DFT results

Ba5 O15 Ta4 (P3̄m1, No. 164), point defect Gd_Ba (site 1 of 3), 1 out of 5; HLE17; cell spin magnetic moment: 6 Bohr magnetons; highest spin moment of any atom: 6.239 Bohr magnetons
Ag5 Pt1 (C2/m, No. 12); BEEF-vdW (remark: doubtful: it includes the strain energy of another functional's geometry); ΔHf: 0.02 eV/atom
As1 Ca1 F1 Ru1 (P4/nmm, No. 129); DFT (PBEsol); average DOS within approximately ±0.2 eV of the Fermi level: 0.242 states/eV per atom
Fe1 In1 Ir1 Ti1 (F4̄3m, No. 216), point defect Pt_Ir, 1 out of 8; DFT (PBEsol); average DOS within approximately ±0.4 eV of the Fermi level: 0.459 states/eV per atom; near-EF spin polarization: 7.63 %; cell spin magnetic moment: 0.121 Bohr magnetons; highest spin moment of any atom: 0.908 Bohr magnetons